Simulation summary

Compound	Case	Theory	Remark	Result	observed
TiAl-ended antiperovskite-structured Ti$_3$AlC(111) covered by Rh(001)	-	r2SCAN+rVV10	-	equilibrium interface separation d$_{eq}$ 1.84 Å	-
hexagonal WN(10$\bar{1}$0) on tetragonal KGa$_3$(112)	-	r2SCAN+rVV10	this method failed a lab check: work of separation	work of separation W$_{sep}$ 0.80 J/m^2	-
B$_{0.6}$Al$_{0.4}$O$_{1.5}$/Si	-	r2SCAN with hybrid band edges	a learned potential made the glass; this method failed its lab check	conduction band offset (B$_{0.6}$Al$_{0.4}$O$_{1.5}$ relative to Si) 2.439 eV; valence band offset (Si relative to B$_{0.6}$Al$_{0.4}$O$_{1.5}$) 5.264 eV	-
AlN(0001) covered by Ca$_2$In	-	r2SCAN	-	γ$_{int}$ 1.22 J/m^2	-
cubic Ge(110) covered by cubic InP(110), fit 3	-	r2SCAN+rVV10 with dielectric-dependent hybrid r2SCAN band edges	this method missed its lab check	valence band offset (InP relative to Ge) -0.98 eV; conduction band offset (InP relative to Ge) -0.06 eV	the interface of Ge with InP: valence band offset 0.64 eV (in size, (110) face, amorphous Ge overlayer, photoemission), conduction band offset 0.04 eV (Ge's edge is the higher, (110) face, amorphous Ge on InP(110), photoemission)
cubic perovskite-structured SrVO$_3$(110) covered by Ag(111)	-	r2SCAN+rVV10	-	work of separation W$_{sep}$ 0.75 J/m^2; W$_{ad}$ (capped at 2γ_metal) 0.75 J/m^2; contact angle 113 deg; equilibrium interface separation d$_{eq}$ 2.11 Å	-
hexagonal NbB$_2$(10$\bar{1}$1)/cubic ZnTe(110)	-	r2SCAN+rVV10 with HSE06 band edges	this method failed a lab check: a barrier's change between two metals on one substrate	n-type Schottky barrier 1.23 eV; p-type Schottky barrier 0.81 eV	-
Sb_Si at the C49-TiSi$_2$(021)/Si(110) interface	incorporated dose: 1.19x10^14 at/cm2	r2SCAN	an idealized interface; this method failed its lab check	dopant-induced shift of the electron Schottky barrier -0.13 eV	-